First-principles data

Task: estimate the RPBE//r²SCAN+rVV10 result for the reaction O-Si(SiCl3)Cl2* + Me2NNH2 → O-Si(SiCl3)Cl(NHNMe2)* + HCl (co-reactant's ligand exchange; following O-H* + Si2Cl6 → O-Si(SiCl3)Cl2* + HCl; the grafted Si is bonded to one O of the surface; SiCl3 = trichlorosilyl) on α-cristobalite SiO2(101) with a single-silanol density of 4.9 nm⁻² (1.63 nm² surface cell) (remark: not checked against measurements).
Answer: E_ads before reaction (negative = bound) 0.03 eV, ΔE_rxn (separated reactants → separated products) 0.33 eV, ΔE from infinitely separated reactants to infinitely separated products for the best of the sites tested 0.32 eV, energy change on going from infinitely separated reactants to surface-bound products, before any desorb 0.29 eV and energy of desorption of the volatile reaction product 0.04 eV

Task: estimate the HSE06-D3(BJ)//r²SCAN+rVV10 result for the etch step Cl2(g) → Cl (on its neighbour Ge) + Cl (on the site's own Ge), with the surface's Ge-Ge (the named bond) parted (the first reaction of Cl2 near the Ge-Ge chain bond of (*Ge)(*GeF)GeF2; once the site has reacted with 1 F2) on Ge(110), with one F on each top Ge atom (1.36 nm² cell) (remark: not checked against measurements).
Answer: reactant adsorption energy before reaction (negative means binding) -0.30 eV and reaction energy from the separated reactants to the product -2.29 eV